DFT results

Crystal, Space group, System, Functional, Result
Si5C3, "Pm, no. 6", under 6 GPa pressure, LAK, density of states within about 0.2 eV of the Fermi energy 0.214 states/eV per atom
rock-salt YSe, Fm-3m, -, PBE, density of states within about 0.2 eV of the Fermi energy 0.520 states/eV per atom; ⟨vF⟩ 8.138 10⁵ m/s
NiRu, "P3m1, no. 156", -, LDA, density of states within about 0.2 eV of the Fermi energy 1.343 states/eV per atom
InPd2Ni, "F-43m, no. 216", under 6 GPa pressure, LDA, density of states within about 0.2 eV of the Fermi energy 0.503 states/eV per atom; ⟨vF⟩ 5.302 10⁵ m/s
WNb, "Cmmm, no. 65", -, PBEsol, density of states within about 0.2 eV of the Fermi energy 0.656 states/eV per atom; ⟨vF⟩ 7.187 10⁵ m/s
BiPtPdI, "P3m1, no. 156", -, PBE, density of states within about 0.2 eV of the Fermi energy 0.329 states/eV per atom
NbTiCSi, "R3m, no. 160", under 10 GPa pressure, PBEsol, density of states within about 0.2 eV of the Fermi energy 0.579 states/eV per atom; ⟨vF⟩ 4.249 10⁵ m/s
NbSTe, "R3m, no. 160", -, r2SCAN+rVV10, density of states within about 0.2 eV of the Fermi energy 0.983 states/eV per atom; ⟨vF⟩ 2.075 10⁵ m/s
Zn3Ag3Ge2, "Pmm2, no. 25", +1.6% equibiaxial strain in (001), PBE, density of states within about 0.2 eV of the Fermi energy 0.363 states/eV per atom; half-trace of the in-plane stress tensor (compression negative) 0.845 GPa
BaTiS3 (barium titanium trisulfide), "Pm-3m, no. 221", -, PBEsol, density of states within about 0.2 eV of the Fermi energy 0.252 states/eV per atom; energy difference ΔE with respect to the Amm2 phase 0.69 meV/atom
Th2BiN2, I4/mmm, at 2 GPa, optB86b-vdW, density of states within about 0.2 eV of the Fermi energy 0.184 states/eV per atom
Al2CuTi, "R3m, no. 160", -, PBE, density of states within about 0.2 eV of the Fermi energy 0.605 states/eV per atom; directionally averaged bare plasma frequency 3.990 eV; basal-plane Drude plasma energy ħω_p 4.589 eV; free-carrier plasma energy in the c direction 2.377 eV; orientationally averaged ρλ figure of merit 15.11 10⁻¹⁶ Ω m²; resistivity–mean free path product in the basal plane 12.17 10⁻¹⁶ Ω m²